Computed values

## D024 TiPt3 (P6_3/mmc), Bi_{Ti} (site 2 of 2), 1 in 12
DFT (PBEsol) results
density of states within about 0.4 eV of the Fermi level: 0.571 states/eV per atom

## Ni8Sn2Sb(001) surface (Immm), 5.5 Å film
r²SCAN+rVV10 results
work function: 4.6 eV

## Al8C3N4 (R-3m), Se_{C} (4-fold site), 1 in 12
DFT (LDA) results
density of states within about 0.4 eV of the Fermi level: 0.057 states/eV per atom

## TiPt2S5Se (P3m1), As_{Se}, 1 in 4
r²SCAN+D3(BJ) results
lattice constant a: 3.531 Å
lattice constant c: 15.81 Å
mean distance from the doped site to its 3 nearest neighbours: 2.573 Å
change in volume per atom: -2.323 %

## LaTiIr2Ga (I-4m2), (100) surface, 6.1 Å film
optB88-vdW results
density of states within about 0.2 eV of the Fermi level: 0.675 states/eV per atom

## RhPt2Zn, (100)-oriented film, about 8 Å thick ({110} on the underlying tetragonal axes), with Ir for the outermost Pt
DFT (PBEsol) results
mean distance to the nearest neighbour: 2.628 Å
height between the outermost atoms: 5.913 Å
distance from a replaced site to the nearest atom of the rest of the film: 2.616 Å

## Mg2InAsN4 (Pmn21)
PET-OMat-S (machine-learned potential) results
volume: 13 Å³ per atom

## ordered BaPb3Se2.5S1.5 (I4/mmm)
hybrid DFT (HSE06) results
remark: doubtful: the cell and its end members may not have kept one structure
energy of mixing from BaPb3S4 and BaPb3Se4 in the P4/mmm structure: 11.45 meV/atom